LAK on r²SCAN geometries run on Mg-doped AlSb (F-43m, 5.4×10²⁰ cm⁻³, 3.12% of Al sites substituted), neutral dopants in a periodic supercell, lattice constants fixed at the undoped r2SCAN+rVV10 values, without SOC (remark: not checked against measurements) finished: dopant scattering potential for holes (rms matrix element times cell volume, between states 0.51 Å⁻¹ apart and 0.21 eV from the band edge) = 69 eV Å³
r2SCAN run on InSb (F-43m) with Ca on 3.12% of the In sites (4.5×10²⁰ cm⁻³), periodic array of neutral dopants, at the undoped r2SCAN+rVV10 lattice, no spin-orbit coupling (remark: not checked against measurements) finished: dopant scattering potential for holes (rms matrix element times cell volume, between states 0.48 Å⁻¹ apart and 0.25 eV from the band edge) = 53 eV Å³
HSE06 on r²SCAN geometries run on Zn-doped AlP (F-43m, 7.6×10²⁰ cm⁻³, 3.12% of Al sites substituted), periodic charge-neutral doping, pristine r2SCAN lattice constants, SOC not included (remark: not checked against measurements) finished: dopant scattering potential for holes (rms matrix element times cell volume, between states 0.57 Å⁻¹ apart and 0.15 eV from the band edge) = 66 eV Å³
TASK on r²SCAN geometries run on Cu-doped CdTe (F-43m, 9.0×10²⁰ cm⁻³, 6.25% of Cd sites substituted), neutral dopants in a periodic supercell, lattice constants fixed at the undoped r2SCAN+rVV10 values, without SOC (remark: not checked against measurements) finished: dopant scattering potential for holes (rms matrix element times cell volume, between states 0.68 Å⁻¹ apart and 0.19 eV from the band edge) = 160 eV Å³
r2SCAN run on P-doped CdTe (F-43m, 9.0×10²⁰ cm⁻³, 6.25% of Te sites substituted), neutral dopants in a periodic supercell, lattice constants fixed at the undoped r2SCAN+rVV10 values, without SOC (remark: not checked against measurements) finished: dopant scattering potential for holes (rms matrix element times cell volume, between states 0.68 Å⁻¹ apart and 0.19 eV from the band edge) = 60 eV Å³
HSE06 on r²SCAN geometries run on crystalline SiGe (F-43m) containing 6.25 Cd_Si impurities per hundred Si sites (1.5×10²¹ cm⁻³), ordered alloy supercell, periodic charge-neutral doping, pristine r2SCAN lattice constants, SOC not included (remark: not checked against measurements) finished: dopant scattering potential for holes (rms matrix element times cell volume, between states 0.80 Å⁻¹ apart and 0.36 eV from the band edge) = 240 eV Å³